With rev-vdW-DF2, we obtain for Ga2 S1 Sb2 Se5 (Cm) (+1.5% [001] uniaxial strain) (remark: doubtful: the gap is so narrow that the bands may be crossed or inverted) a theoretical Eg (direct) of 0.479 eV. Calculations on C₂₃H₂₅NO₄ (P1̄) (1 GPa) with HSE06+D3 yield a theoretical Eg (direct) of 2.636 eV. Experiment gives YNbO4 (C2/c) an optical gap of 4.4 eV (luminescence excitation spectrum). Calculations on fergusonite YNbO₄ with rev-vdW-DF2 yield a theoretical Eg (direct) of 3.871 eV. With DFT-r2SCAN, we obtain for In1 N8 Sc1 Y6 (C2/m) (+1% biaxial strain parallel to (001)) a theoretical Eg (direct) of 1.076 eV. Calculations on C1 F1 Sr1 (C2/m) (-1.5% biaxial strain parallel to (001)) with SCAN+rVV10 yield a theoretical Eg (direct) of 4.161 eV. With TASK, we obtain for Cd2 S5 Te1 Zn4 (P3) (-4.5% biaxial strain parallel to (0001)) a theoretical Eg (direct) of 2.869 eV. With rVV10, we obtain for C8H8Br4 (P21/c) a theoretical Eg (direct) of 2.976 eV. Calculations on a sheet of Ge2Bi2Se5 with HSE12s yield a theoretical Eg (direct) of 1.100 eV. Calculations on TiBr2Cl (Amm2) with HSE06+D3 yield a theoretical Eg (direct) of 1.708 eV. With PBEsol0, we obtain for Ba1 S4 Sr1 Zr1 (P2₁/m) a theoretical Eg (direct) of 3.946 eV. Calculations on As2 Ba1 Ge1 O8 (C2/m) ((001) in-plane biaxial strain of +1.6%, no out-of-plane cell relaxation) with DFT-r2SCAN yield a theoretical Eg (direct) of 3.671 eV. Experiment gives unstrained LaAlO3 (perovskite, R-3c) a band gap of 5.6 eV. With DFT-HSE06, we obtain for rhombohedral perovskite LaAlO₃ (shear strain of +3.6% between the [11̄00] and [112̄0] directions) a theoretical Eg (direct) of 5.184 eV, a strain energy of 4.806 meV/atom and a tangential stress of 4.376 GPa.